Calculated properties

GaP (111)B on top of RaF₂ (111) by r²SCAN+rVV10 with HSE06 band edges => VBM of GaP relative to RaF₂ 2.86 eV, CBM of GaP relative to RaF₂ -2.73 eV
K₃P (0001) on top of tetragonal BaTiO₃ (100) by r²SCAN+rVV10 with HSE06 band edges => VBM of K₃P relative to BaTiO₃ 2.94 eV, CBM of K₃P relative to BaTiO₃ 0.533 eV
K₃OI (100) on top of Cu₂ZnSnS₄ (100) by r²SCAN+rVV10 with HSE06 band edges => VBM of K₃OI relative to Cu₂ZnSnS₄ -1.16 eV, CBM of K₃OI relative to Cu₂ZnSnS₄ -0.130 eV
YFeO₃ (100) on top of CeO₂ (110) by r²SCAN+rVV10 with HSE06 band edges => VBM of YFeO₃ relative to CeO₂ -0.373 eV, CBM of YFeO₃ relative to CeO₂ -0.220 eV
Fm-3m MgSe(100) on P63/mmc WSe2(0001) by r²SCAN+rVV10 with HSE06 band edges => VBM of MgSe relative to WSe₂ -0.395 eV, CBM of MgSe relative to WSe₂ 0.726 eV
Fm-3m RbI(100) on I41/a SrMoO4(001) by r²SCAN+rVV10 with HSE06 band edges => VBM of RbI relative to SrMoO₄ 1.87 eV, CBM of RbI relative to SrMoO₄ 1.30 eV
LaOCl (001) on top of monoclinic Ga₂O₃ (100) by r²SCAN+rVV10 with HSE06 band edges => VBM of LaOCl relative to Ga₂O₃ -0.261 eV, CBM of LaOCl relative to Ga₂O₃ 1.17 eV
hexagonal CdSe (112̄0) on top of trigonal La₂O₃ (011̄1), coincidence cell 2 by r²SCAN+rVV10 with HSE06 band edges => VBM of CdSe relative to La₂O₃ 0.837 eV, CBM of CdSe relative to La₂O₃ -2.98 eV
F-43m BeSe(110) on I41/a CaWO4(001), fit 2 by r²SCAN+rVV10 with HSE06 band edges => VBM of BeSe relative to CaWO₄ 3.66 eV, CBM of BeSe relative to CaWO₄ 1.41 eV
CuGaTe₂ (110) on top of BAs (110) by r²SCAN+rVV10 with HSE06 band edges => VBM of CuGaTe₂ relative to BAs -0.281 eV, CBM of CuGaTe₂ relative to BAs -0.836 eV
Bi₂GeTe₄ (0001) on top of Si (111), coincidence cell 3 by r²SCAN+rVV10 with HSE06 band edges => VBM of Bi₂GeTe₄ relative to Si -0.122 eV, CBM of Bi₂GeTe₄ relative to Si -0.895 eV
RuGa₂ (010) on top of Ca₂Ge (100) by r²SCAN+rVV10 with HSE06 band edges => VBM of RuGa₂ relative to Ca₂Ge 0.600 eV, CBM of RuGa₂ relative to Ca₂Ge 0.494 eV